Calculated properties

Task: estimate the r²SCAN result for a Ga atom (bonded to 4 O; 3.63 Å from the defect) at interstitial H (charge -1; as H on metal; nearest metals Ga at 1.6 Å, Zn at 3.1 Å, Zn at 3.2 Å, Ga at 3.2 Å and Zn at 3.3 Å) in low-density a-InGaZnO4 model with ρ = 5.24 g·cm⁻³ (remark: such values missed their lab check; a learned potential made the glass; usually not the lowest form at this charge).
Answer: quadrupole coupling C_Q of ⁷¹Ga 17.9 MHz and field-gradient asymmetry η 0.50